Calculated properties

Calculations on Ca$_2$PdGa$_7$ [P$\bar{4}$m2] with r2SCAN yield an electron group velocity at the Fermi surface of 8.25 10⁵ m/s, a plasma frequency for light polarized along a of 5.66 eV, an unscreened plasma frequency along b of 5.66 eV and a plasma frequency along the c axis of 3.31 eV.